elementary step Rh(acac)(CO)2* → Rh(acac)(CO)* + CO* on the rhodium (111) surface predosed with 11.4 Al per nm², 1.57 nm² cell, acac: acetylacetonate by r2SCAN+rVV10//rev-vdW-DF2 (remark: the same calculation in rev-vdW-DF2 missed its lab check on clean surfaces' barriers; the surface itself rearranges; a bond is so stretched that an adsorbate may be little more than its pieces; it may split as it lands; the layer has a lower arrangement that the search missed; the search may have missed a lower arrangement of the layer; the slab's lower magnetic state isn't used) -> activation barrier from the adsorbed reactant 0.62 eV
the reactant complex of the gas-phase abstraction MoO2Br2 + GeH3 → MoO2Br + GeH3Br, doublet by PW6B95-D3(BJ)//ωB97X-D3(BJ) (remark: not checked against measurements) -> enthalpy at 298 K relative to the separated reactants -18.1 kJ/mol
amorphous oxide of In and Ga in the atomic ratio 1:1, O atom (neighbours In at 2.06 Å (which has 5 O), In at 2.06 Å (5 O), In at 2.11 Å (6 O); 2.77 Å from the defect) at an O vacancy (charge 0; the missing O was bonded to 3 In and 1 Ga; nearest metals Ga at 1.5 Å, In at 2.0 Å, In at 2.4 Å, In at 2.5 Å and Ga at 3.5 Å), smeared by 1 eV, energy axis anchored to the peak position measured for ZnO by r2SCAN with half a core hole (remark: not checked against measurements; a learned potential made the glass) -> peak cross-section of the O K-edge absorption (1st of 3 peaks) 1.09 Mb, peak cross-section of the O K-edge absorption (2nd of 3 peaks) 0.73 Mb, peak cross-section of the O K-edge absorption (3rd of 3 peaks) 0.41 Mb
MoO2Br2* + B* → MoO2Br* + BBr* on Mo(321) (16.2 B/nm² precoverage), simulation cell of 1.11 nm² in the surface plane by optB88-vdW//rev-vdW-DF2 (remark: the same calculation in rev-vdW-DF2 missed its lab check on clean surfaces' barriers; the search may have missed a lower arrangement of the layer) -> energy of the transition state less that on the clean surface, both relative to the gas 2.69 eV